DFT results

Crystal  System  Theory  Remark  Result
amorphous Y2O3 on amorphous SiO2  Si atom (bonded to 4 O at 1.60 to 1.61 Å; 5.7 Å into the amorphous SiO2 from the interface) in a stack  HSE06 ΔSCF  atoms' shifts narrowly missed their lab check; one small model of the interface; the frozen core made Si's shifts 12% too large in test molecules  core-level Si 2p binding-energy shift (relative to the mean line inside the amorphous SiO2) -0.17 eV
HfO₂/SiO₂/Si(001) stack with Al doping in the dielectric  Si atom (bonded to 4 O at 1.60 to 1.62 Å; 1.7 Å into the amorphous SiO2 from the Si/SiO2 interface at the channel's upper face) in a stack  HSE06 ΔSCF  atoms' shifts narrowly missed their lab check; one small model of the interface; the frozen core made Si's shifts 12% too large in test molecules; includes this model's interface dipole  core-level Si 2p binding-energy shift (relative to the mean line inside the Si) 3.55 eV